Q: What does hybrid DFT (HSE06) give for C1 O4 Si1 in #1 (remark: doubtful: it includes the strain energy of another functional's geometry)?
A: The formation energy is -1.86 eV/atom.

Q: What does r²SCAN-L give for Al1 Cu2 In1 O4 in #12 (remark: doubtful: it includes the strain energy of another functional's geometry)?
A: The formation energy is -1.72 eV/atom.

Q: What does SCAN give for chalcopyrite MgSiN2?
A: The formation energy is -1.40 eV/atom.

Task: estimate the MACE-MPA-0 (machine-learned potential) result for S1 Se1 Zn2 in #122.
Answer: formation energy -0.76 eV/atom